DFT results

| Compound | Space group | System | Functional | DOS within ~0.4 eV of E$_{F}$ [states/eV per atom] |
|---|---|---|---|---|
| HfNbAlC | P-3m1, No. 164 | Va$_{C}^{×}$ defect (next to 6 Nb), 32-atom supercell | r2SCAN | 0.441 |
| Si3C | Imm2 | neutral C vacancy, 40-atom cell | PBEsol | 0.148 |